Simulation summary

CaCd3O4 [Pmmm] by DFT-LDA (remark: doubtful: it includes the strain energy of another functional's geometry) => formation enthalpy -1.7 eV/atom
InAlSe2 [I4/mcm] by SCAN+rVV10 => formation enthalpy -0.8 eV/atom